Computed values

| Formula | Case | Theory | Remark | Result |
|---|---|---|---|---|
| a-InGaZnO4 at a low density of 5.24 g/cm³ | O atom (bonded to 1 In and 2 Zn; 3.20 Å from the defect) at an O vacancy holding one H (charge -1; as H on metal; the missing O was bonded to 2 In and 2 Zn; nearest metals Zn at 2.1 Å, In at 2.2 Å, In at 2.3 Å, Zn at 2.3 Å and Ga at 3.4 Å) | DFT-r2SCAN | such values missed their lab check; a learned potential made the glass; it may ionize in a larger cell; metals trap two of the electrons, and in HSE06 such forms are almost never as stable as charge +1 | oxygen-17 quadrupolar coupling C_Q 4.47 MHz; quadrupole asymmetry parameter η 0.34 |
| product complex of the gas-phase oxygen transfer MoO2Cl2 + CO → MoOCl2 + CO2 | singlet spin state | ωB97X-D3(BJ) | spin-contaminated | length of the Mo–O bond that is cleaved in the reaction 2.49 Å; Mayer bond order of the reaction's scissile Mo–O bond 0.12; carbon–oxygen distance for the bond that the reaction forms 1.17 Å; carbon-oxygen bond order from Mayer analysis for the bond that the reaction forms 1.81 |
| an isolated pair of neutral C and Ag atoms | lowest electronic state found, classical scattering by the repulsive part of the potential, by centre-of-mass energy | scalar-relativistic ωB97M-V | not checked against measurements | momentum-transfer cross section at 100 eV 2.45 Å²; momentum-transfer cross section at 300 eV 1.47 Å²; momentum-transfer cross section at 1000 eV 0.720 Å²; momentum-transfer cross section at 3000 eV 0.315 Å² |
| short-circuited thin-film capacitor of (001)-oriented P4mm PbZr0.5Ti0.5O3 contacted by the MoO2 planes of two SrMoO3(001) electrodes | 17 cation planes thick, ending in PbO, ordered alloy, cubic perovskite SrMoO3 strained to fit the film, abrupt single-domain model, planes counted from the interface that the polarization points away from | r2SCAN+rVV10 | not checked against measurements | plane-resolved DOS at E = EF in cation plane no. 13 0.011 per eV per cation; plane-resolved DOS at E = EF in cation plane no. 14 0.35 per eV per cation; plane-resolved DOS at E = EF in cation plane no. 15 0.019 per eV per cation; plane-resolved DOS at E = EF in cation plane no. 16 0.56 per eV per cation; plane-resolved DOS at E = EF in cation plane no. 17 0.043 per eV per cation |